Simulation summary

At the PET-OMat-S (machine-learned potential) level, Ga₃Te₂Se₂ (No. 12) shows a lowest optical phonon at the zone centre (negative if imaginary) of -45.54 cm⁻¹.